Computed values

Formula & Space group & Case & Functional & Remark & Result \\
\hline
orthorhombic NbAg₃Se₂S₂ & Cmm2, #35 & Nb vacancy defect (Vac_Nb) & r²SCAN+rVV10 with HSE06 band edges & - & no-phonon line energy for electron trapping by the defect in charge state 0 1.30 eV; E_rel (e⁻ capture at q = 0) 0.07 eV; PL peak position for radiative electron capture by the 0 charge state 1.23 eV; emission linewidth at 300 K for electron capture by the 0 charge state 0.14 eV \\
YOF & - & B migration by the interstitial mechanism, rhombohedral, charge +3 & HSE06 & In r2SCAN a form with the displaced host atom further from the guest, or the host further rearranged, lies up to 0.2 eV below the lowest compact form; In r2SCAN the search met a form with two or more host atoms on other elements' sites, 1.2 eV under the path's top; this method missed its lab check & migration barrier in the (0 0 1) plane 0.99 eV \\
tetragonal ordered Mg₀.₄Cd₀.₆Se & I4̄m2, #119 & Cd vacancy defect (Vac_Cd), site 4e at 0 0 0.2 & r²SCAN+rVV10 with HSE06 band edges & - & no-phonon line energy for electron trapping by the defect in charge state -1 0.96 eV; E_rel (e⁻ capture at q = -1) 0.46 eV; mean phonon energy of the q → q − 1 electron-capture transition with q = -1 23 meV; S (Huang–Rhys, lower bound) for e⁻ capture at q = -1 20.2; classical energy barrier to non-radiative electron capture by the defect in charge state -1 0.14 eV; PL peak position for radiative electron capture by the -1 charge state 0.50 eV \\
chalcopyrite Ga₀.₅Al₀.₅As & - & Ga vacancy defect (Vac_Ga), in the growth that favours it most & r²SCAN with HSE06 band edges & - & ΔHf (EF = E_VBM + Eg/2) 2.41 eV \\
monoclinic As₂Se₂S(100) & C2/m, #12 & top layer Se, then As, from the bulk band edges & HSE06 & - & electron affinity 4.37 eV \\
AlN & - & O–Zn complex (O_N–Zn_Al) & HSE06 & - & net spin magnetic moment ms at defect charge +1 1 Bohr magnetons; net spin magnetic moment ms at defect charge 0 0 Bohr magnetons \\
CaPt2O4 & P42/mmc & (100) surface, ending in half a plane of Ca over PtO4 & r²SCAN & - & vacuum work function 3.95 eV \\
cubic CuPt₇ & Fm3̄m, #225 & neutral Pt vacancy defect (Vac_Pt), site 4a at 0 0 0, Pt-rich & r²SCAN & - & ΔEf without atomic relaxation 1.31 eV; change in total magnetization 0.0 Bohr magnetons \\
rhombohedral MoSeS & R3m, #160 & - & r²SCAN+rVV10 & - & out-of-plane distance between a layer's outermost nuclei 3.21 Å; layer strain upon isolation from the bulk 0.0 %; interlayer spacing in the crystal 6.36 Å; shortest interlayer contact 3.66 Å \\
cubic ScF₃ & - & substitutional Ce impurity at the Sc site (Ce_Sc) & r²SCAN with HSE06 band edges & - & no-phonon line energy for hole trapping by the defect in charge state 0 4.87 eV; relaxation energy for hole capture in charge state 0 1.61 eV; average vibrational quantum for hole capture by a center of charge 0 78 meV; Huang–Rhys factor (lower bound) for hole capture in the 0 charge state 20.7; classical barrier for nonradiative hole capture in charge state 0 1.65 eV; PL band maximum ħω_max for radiative capture of a VBM hole in charge state 0 3.26 eV \\
BaSi0.875Ge0.125O3 & P212121 & random alloy & HSE06 & - & calculated E_gap with SO coupling 6.16 eV; calculated smallest valence-to-conduction band separation at the same k-point 6.34 eV; calculated band-gap bowing 1.02 eV \\
orthorhombic ZnBaTe₂O₇ & Ama2, #40 & substitutional N impurity at the O site (N_O), site 4b at 0.25 0.48 0.97 & r²SCAN with HSE06 band edges & - & number of unpaired electrons per defect of charge +2 1; number of unpaired electrons per defect of charge +1 0.00; number of unpaired electrons per defect of charge 0 1; number of unpaired electrons per defect of charge -1 0.00 \\
tetragonal Ga₄PdIr₃Ca₂(001) & P4̄m2, #115 & top layer Ga, then IrPd & r²SCAN & - & vacuum work function 4.46 eV \\
AgGa₀.₅Al₀.₅Se₂ & I4̄2d, #122 & randomly mixed alloy & HSE06 & - & calculated E_gap with SO coupling 1.78 eV; calculated band-gap bowing 0.19 eV \\
orthorhombic ZnErCsSe₃ & Cmcm, #63 & substitutional N impurity at the Se site (N_Se), site 4c at 0 0.95 0.25 & HSE06 & further charges may be stable; 4f levels left out & (0/−1) defect level above the top of the valence band 0.31 eV; (0/−1) defect level below the bottom of the conduction band 2.74 eV \\
CeIr2 & Fd-3m & (111) surface, ending in half a plane of Ir over Ce & r²SCAN & - & specific surface energy 1.83 J/m^2 \\
Si & - & Si-vacancy-assisted migration of Si-site Sn, net charge 0 & CCSD(T) embedded in RPA+ & In r2SCAN, at the lowest form, the triplet lies only +0.04 eV from the closed shell before it relaxes, and it has a path only in the smaller cell; The program warned of gap_may_close; The program warned of embedding_orbital_count_uncertain and gap_may_close; this method missed its lab check & activation energy for 3D migration 1.51 eV \\
romarchite (SnO) & - & K–N complex (K_Sn–N_O) & r²SCAN & - & E(d = 4.24 Å) − E(nearest pair) for q = -2 (lowest found) -0.67 eV; E(d = 4.41 Å) − E(nearest pair) for q = -2 (lowest found) -0.48 eV \\
Ge & - & S-vacancy complex (S_Ge–Vac_Ge) & HSE06 & - & binding energy of the complex for (S_Ge-Vac_Ge)⁺¹ formed from S_Ge⁺² + Vac_Ge⁻¹ (isolated defects minus complex) 1.97 eV; binding energy of the complex for (S_Ge-Vac_Ge)⁰ formed from S_Ge⁺¹ + Vac_Ge⁻¹ (isolated defects minus complex) 2.25 eV; binding energy of the complex for (S_Ge-Vac_Ge)⁻¹ formed from S_Ge⁺¹ + Vac_Ge⁻² (isolated defects minus complex) 2.31 eV; binding energy of the complex for (S_Ge-Vac_Ge)⁻² formed from S_Ge⁰ + Vac_Ge⁻² (isolated defects minus complex) 2.29 eV \\
tetragonal ZnPd₃Sc₄(001) & P4/mmm, #123 & top layer Zn, then Sc and, on the other side, top layer Sc, then Pd, Sc, Pd, Sc and Pd & r²SCAN & - & mean surface excess energy per unit area 1.62 J/m^2; tensile surface stress averaged over both faces and all in-plane directions 1.6 N/m \\
monoclinic Sc₃YO₆(101̄) & P2₁/m, #11 & top layer ScO, then O and, on the other side, top layer 2 O, then Y & r²SCAN & - & mean surface excess energy per unit area 1.48 J/m^2; E − E_VBM of occupied surface states 0.26 eV; tensile surface stress averaged over both faces and all in-plane directions -1.0 N/m \\
tetragonal NbSiAs(101) & P4/nmm, #129 & top layer As, then Si & r²SCAN & - & vertical relaxation of surface arsenic (negative towards the centre of the slab) -0.12 Å \\
monoclinic YLuO₃(111̄) & C2, #5 & top layer Lu₂YO₃, then LuO₃, from the bulk band edges & r²SCAN & - & ionization potential (IP) 5.12 eV \\
monoclinic IrSb₂(001) & P2₁/c, #14 & top layer Sb, then Sb and Ir & r²SCAN & - & vertical relaxation of surface antimony (negative towards the centre of the slab) -0.26 Å \\